PBEsol predicts that the band of the bend of SeH bonded to Hf (mixed with the torsion of OH bonded to Si; one mode per cell) at the reacting site after the step O-HfCl3* + H2Se → O-HfCl2(SeH)* + HCl (earlier: HfCl4 binds at O-H and loses Cl as HCl) on α-cristobalite SiO2(101) slab bearing 4.9 single silanols (≡Si-OH) per square nanometer of surface (slab model with a cell area of 1.6 nm²) (remark: not checked against measurements; the product may have lower forms; less sure, as it couples to atoms that were held; rough, from few k-points) has an infrared intensity (per cell, summed over both in-plane directions) of 9.4 km/mol.